{"compound": "TiCu6Al6", "space_group": "C2/m", "system": "Zn substituting for Al (site 2 of 3), 1 in 12", "method": "DFT-r2SCAN", "substitution energy E_sub [eV]": 0.40}
{"compound": "MgZn2O3", "space_group": "Pmn21, orthorhombic", "system": "(100) surface, 9.7 Å slab", "method": "AM05", "remark": "doubtful: it includes the strain energy of another functional's geometry", "E_surf [J m⁻²]": 1.26}
{"compound": "YFe4Si2", "space_group": "P42/mnm, tetragonal", "system": "(100) surface, 10.5 Å slab", "method": "HISS", "D(E) averaged from about 0.2 eV below to about 0.2 eV above EF [states/eV per atom]": 0.296, "spin polarization P close to the Fermi level [%]": 11.46, "highest spin moment of any atom [μ_B]": 3.120}
{"compound": "Mg4Ir2GeSi", "space_group": "P-6m2, hexagonal", "method": "DFT-r2SCAN", "D(E) averaged from about 0.2 eV below to about 0.2 eV above EF [states/eV per atom]": 0.238}